Compound, Symmetry, Case, Functional, Remark, Result
monoclinic Rb2Te5, "C2/m, #12", -, r²SCAN, -, volume 40.4 Å³ per atom
monoclinic Zn4SeTe3, "Cm, #8", -, GGA-PBEsol, -, volume 26.5 Å³ per atom
monoclinic BaTiO3(001), "C2/m, #12", slab thickness = 12.1 Å, r²SCAN, -, ionization potential 6.32 eV
rhombohedral LaBiO3(10-11), "R-3, #148", slab thickness = 10.2 Å, vdW-DF-cx, -, surface energy 1.07 J/m²
orthorhombic Sr3LaTaAl3O12, "Amm2, #38", "neutral missing strontium atom (V_Sr) (site 1 of 2), 40 atoms per supercell", WC, -, density of states within about 0.4 eV of the Fermi level 0.561 states/eV per atom
monoclinic Ba2GaSnAs(100), "P21/m, #11", slab thickness = 15.0 Å, HSE12s+SOC, -, electron affinity 2.85 eV
orthorhombic Mg2ScSn3(010), "Cmmm, #65", slab thickness = 7.1 Å, BEEF-vdW, -, density of states within about 0.2 eV of the Fermi level 0.504 states/eV per atom
tetragonal Ba2IrRhSb2F2, "P-4m2, #115", -, r²SCAN, -, volume 22.8 Å³ per atom
Ti2MnCo6As6, R-3, -, SevenNet-l3i5 (machine-learned potential), -, formation energy -0.37 eV per atom
CoPt3Ni4, Cm, "Ga substituting for Pt (site 3 of 3), 1 in 12", HSE06, -, density of states within about 0.4 eV of the Fermi level 0.297 states/eV per atom; spin polarisation near the Fermi level -26.63 %; net spin moment of the cell 26.53 μB; largest spin moment on one atom 2.312 μB
rhombohedral Ba3SeO6, "R-3, #148", -, DD-RSH-CAM, -, theoretical widest gap near the Fermi level 6.170 eV; theoretical gap between filled and empty levels 6.170 eV
monoclinic Hf2Sn2PtSe10, "Cm, #8", -, rev-vdW-DF2, -, mean electron effective mass 0.94 electron masses
tetragonal Hf2Rh2Au(101), "P4/mbm, #127", slab thickness = 10.3 Å, HSE12, doubtful: it includes the strain energy of another functional's geometry, surface energy 1.89 J/m²
tetragonal VGa3, "I4/mmm, #139", -, LDA, -, theoretical band gap 0.00 eV
tetragonal YB4, "P4/mbm, #127", "calcium replacing yttrium (Ca_Y), 1 out of 8", HSE06, -, substitution energy 1.26 eV
GaAl3B2P6, C2, "Se substituting for P (next to 2 Al and 2 B), 1 in 18", r²SCAN, -, lattice constant a 5.146 Å; lattice constant b 15.89 Å; lattice constant c 5.148 Å; mean distance from the doped site to its 4 nearest neighbours 2.392 Å; change in volume per atom 0.981 %
Zr2MoCu, -, "slab model of the (110) surface, around 7 Å in thickness", LDA, -, work function 4.00 eV
monoclinic CaRhZn, "C2/m, #12", "silver replacing zinc (Ag_Zn), 1 out of 12", r2SCAN+D3(BJ), -, density of states within about 0.4 eV of the Fermi level 0.529 states/eV per atom
perovskite CaRuO3(001), -, slab thickness = 10.6 Å, HSE06, doubtful: it includes the strain energy of another functional's geometry, surface energy 1.31 J/m²
BaMgGe, Pnma, -, MACE-MPA-0 (machine-learned potential), -, formation energy -0.49 eV per atom
Ca2Pt7CuP3, I-4m2, "neutral Pt vacancy (site 2 of 4), 26-atom cell", r2SCAN+SOC, -, density of states within about 0.4 eV of the Fermi level 0.438 states/eV per atom
MgSc4AgZn2, R-3m, -, r2SCAN+SOC, -, density of states within about 0.2 eV of the Fermi level 0.720 states/eV per atom
tetragonal CrBr2(001), "P42/mnm, #136", slab thickness = 5.6 Å, vdW-DF2, doubtful: it includes the strain energy of another functional's geometry, surface energy 0.46 J/m²
monoclinic PtTe5, "P2/m, #10", -, GGA-PBEsol, -, density of states within about 0.2 eV of the Fermi level 0.313 states/eV per atom; shear modulus (Hill average) 24.10 GPa; Young's modulus (Hill average) 61.35 GPa; Poisson's ratio (Hill average) 0.273; longitudinal speed of sound in a polycrystal 3.073 km/s; transverse speed of sound in a polycrystal 1.718 km/s